Calculated properties

TASK predicts that H_i close to the Ge(111)–GeO₂ boundary (6.2 Å into the Ge from interface 1, bonded to 2 Ge at charge +1, bonded to 1 Ge at charge -1) (remark: one site in one model; the same calculation in HSE06 missed its lab check) has a transition level above valence band of Ge (+1/-1) of 0.25 eV.